Task: estimate the PBE result for the (100) surface plane of MnNaP (space group P4/nmm, No. 129) (3.8 Å film).
Answer: average nearest-neighbor distance 2.458 Å, extent of the slab's atomic coordinates along the surface normal 2.454 Å and smallest interatomic separation 2.221 Å

Q: What does PBEsol give for the (010) surface plane of ordered AlP0.75As0.25 (space group Cm, No. 8) (9.8 Å film)?
A: The average nearest-neighbor distance is 2.358 Å, the extent of the slab's atomic coordinates along the surface normal is 8.442 Å and the smallest interatomic separation is 2.319 Å.

Task: estimate the PBEsol result for the (11-20) surface plane of Zn3STe2 (space group P3m1, No. 156) (4.1 Å film).
Answer: average nearest-neighbor distance 2.405 Å, extent of the slab's atomic coordinates along the surface normal 2.802 Å and smallest interatomic separation 2.247 Å

Q: What does PBE give for the (010) surface of NiCuAl2 (space group Cm) (4.4 Å film)?
A: The average nearest-neighbor distance is 2.465 Å, the extent of the slab's atomic coordinates along the surface normal is 3.035 Å and the smallest interatomic separation is 2.401 Å.

Q: What does PBE give for the (11-20) surface plane of WNbCN (space group P3m1, No. 156) (5.9 Å film)?
A: The average nearest-neighbor distance is 2.093 Å, the extent of the slab's atomic coordinates along the surface normal is 4.339 Å and the smallest interatomic separation is 2.018 Å.

Q: What does PBE give for the (110) surface plane of thortveitite-type manganese pyrovanadate (5.1 Å film)?
A: The average nearest-neighbor distance is 1.791 Å, the extent of the slab's atomic coordinates along the surface normal is 4.196 Å and the smallest interatomic separation is 1.721 Å.

Q: What does r2SCAN give for the (001) surface plane of yttrium niobate (space group P2/c, No. 13) (10.5 Å film)?
A: The average nearest-neighbor distance is 1.944 Å, the extent of the slab's atomic coordinates along the surface normal is 9.949 Å and the smallest interatomic separation is 1.831 Å.

Task: estimate the PBEsol result for the (010) surface of TiNbSi4 (space group Amm2) (3.5 Å film).
Answer: average nearest-neighbor distance 2.464 Å, extent of the slab's atomic coordinates along the surface normal 3.171 Å and smallest interatomic separation 2.367 Å